Computed values

When a surface Ir atom (bonded to H and 9 Ir, and to Al of the adsorbate; 0.1 Å above the adsorbate-free surface's top heavy atom) beside the adsorbed product of the step AlHMe2 → AlMe2* + H* on clean Ir(111) (surface concentration Γ = 0.98 nm⁻²) is calculated with r2SCAN on r2SCAN+rVV10 geometries (remark: the product may have lower forms), the net Bader charge of the iridium atom in the ground state is -0.48 e and the final-state partial charge on Ir from Bader analysis, including the charge of the core hole is -0.57 e.